DFT results

* Ni(CN)2 [C2/m]: DFT (r2SCAN) crystallographic density Dx 2.42 g/cm^3, formation energy with respect to competing phases 299 meV/atom, cohesive energy (E_coh) 5.60 eV/atom [observed: Ni(CN)2 (tetragonal): density 2.393 g/cm³]
* tetragonal K3TaTe4 [P-421c]: DFT-PBE crystallographic density Dx 4.09 g/cm^3, formation energy with respect to competing phases -50 meV/atom, cohesive energy (E_coh) 3.34 eV/atom
* rhombohedral LaFeTh2O6 [R-3m]: r2SCAN+U calculated minimum direct band gap 1.14 eV
* PdVF6 [P2/m]: r2SCAN linear response θCW (linear response) -222 K